Computed values

Lu replacing Er in elpasolite Rb2NaErF6 (1 of 4 replaced) was studied in HLE16, where its cell spin magnetic moment equals 9 Bohr magnetons and its largest single-site spin moment (m_max) equals 2.582 Bohr magnetons.

Within MS0, Ti5Nb (Amm2) is found to have a mean density of states in a window of roughly ±0.2 eV centred on EF of 1.206 states/eV per atom.

A neutral Y vacancy defect (next to 3 Ge) in Y8AuGe5 (I-4) (28-atom supercell, elemental reference states) was studied in r2SCAN meta-GGA, where its energy of formation equals 3.0 eV.

ScNi4As2 (P42/mnm) was studied in HSE06 hybrid DFT, where its mean density of states in a window of roughly ±0.4 eV centred on EF equals 0.485 states/eV per atom.

LuPd2Si (Pnma) was studied in OFR2, where its mean density of states in a window of roughly ±0.4 eV centred on EF equals 0.377 states/eV per atom.

Within r2SCAN meta-GGA, Sb replacing Se in stannite Cu2ZnSnSe4 (1 of 16 replaced) is found to have an a-axis lattice constant of 5.699 angstrom, a c-axis length of 11.53 angstrom, an average distance from the dopant site to its 4 nearest neighbors of 2.589 angstrom and a volumetric strain based on volume per atom of 1.233 %.

The (110) surface of MnP-type PdSi (Pnma) (8.7 Å film) was studied in r2SCAN+SOC, where its mean density of states in a window of roughly ±0.2 eV centred on EF equals 0.287 states/eV per atom.

Hf replacing Sc (next to 5 Br and 1 Co) in Sc7CoBr12 (R-3) (7.14% Hf doping) was studied in vdW-DF2, where its calculated energy separation between the highest filled and lowest empty states equals 0.000 eV.